Crystal; Space group; Case; Functional; Result
scandium tantalate; I4₁md; -; DFT (PBEsol); average volume per atom 11.8 Å³/atom
GeSi5N8; R-3m; +1.5% biaxial strain in the (0001) plane; mBJ; theoretical lowest direct bandgap 3.601 eV
HfCoVSi₂; I-4m2; -; DFT (PBEsol); "density ρ 8.096 g/cm^3; avg. NN distance rNN 2.425 Å; unit-cell edge length a 3.706 Å; c-axis lattice parameter 10.29 Å; average nearest-neighbor distance at the 4-coordinate V site 2.338 Å"
ordered TiSi₀.₅Ge₀.₅; Pmma; -; r2SCAN meta-GGA; near-Fermi-level density of states (DOS, window half-width ≈ 0.2 eV) 0.376 states/eV per atom
Zr3S4; Cmmm; -3% biaxial strain in the (100) plane; DFT (PBE); "first-shell Zr bond distance (max.) 2.654 Å; εzz (z normal to the (100) plane) 3.024 %"
Li2TaSbO6; R-3; -; DFT (PBEsol); average volume per atom 10.5 Å³/atom
GeSi2O6; C2; -; PET-MAD-S 1.6 (machine-learned potential); average volume per atom 13.0 Å³/atom
Tl₃ClBr₂; P-6m2; biaxial ε∥ = -1.2%, (0001) plane; DFT (PBE); "harmonic average of the effective mass of holes over crystal directions 0.427 m_e; elastic strain energy 0.797 meV atom⁻¹; mean in-plane stress σ∥ (positive = tensile) -0.257 GPa"